compound  symmetry  system  functional  remark  result
TiSi₂ (titanium silicide)  Fddd, No. 70  Bᵢ migration, with a the shortest axis and c the longest  PBEsol on rescaled r2SCAN geometries  not checked against measurements; by separate channels that join only at a higher energy  migration energy Em within the (001) plane excluding ZPE 1.78 eV; migration energy Em within the (001) plane including r2SCAN ZPE 1.74 eV
V₂AlC (vanadium aluminum carbide)  P6₃/mmc, No. 194  Hᵢ migration  r2SCAN+rVV10 on rescaled r2SCAN geometries  not checked against measurements  migration energy Em within the (001) plane excluding ZPE 0.42 eV; migration energy Em within the (001) plane including r2SCAN ZPE 0.46 eV
intermetallic TiAl₃  I4/mmm, No. 139  Clᵢ migration  r²SCAN  not checked against measurements  migration energy Em within the (001) plane excluding ZPE 0.33 eV; (001) in-plane migration barrier with zero-point correction 0.30 eV
intermetallic Ru₂Al₃  I4/mmm, No. 139  Oᵢ migration  r²SCAN  not checked against measurements  migration energy Em within the (001) plane excluding ZPE 0.36 eV; (001) in-plane migration barrier with zero-point correction 0.32 eV
Co  P6₃/mmc, No. 194  Bᵢ migration, ferromagnetic  PBEsol on rescaled RPBE geometries  the same calculation in RPBE missed its lab check on diffusivities  migration energy Em within the (001) plane excluding ZPE 0.99 eV; migration barrier for diffusion within the (001) plane (with zero-point energy from RPBE) 0.96 eV
intermetallic TiAl  P4/mmm, No. 123  Oᵢ migration  r²SCAN  not checked against measurements; run without spin, though r2SCAN would give the crystal moments; a lower path may have been missed; reaching this path from the most stable site may cost more  migration energy Em within the (001) plane excluding ZPE 1.33 eV; (001) in-plane migration barrier with zero-point correction 1.29 eV
intermetallic NbAl₃  I4/mmm, No. 139  Fᵢ migration  RPBE on rescaled r2SCAN geometries  not checked against measurements; a lower path may have been missed; the barrier differs much at the rougher settings that chose the path  migration energy Em within the (001) plane excluding ZPE 0.32 eV; migration energy Em within the (001) plane including r2SCAN ZPE 0.30 eV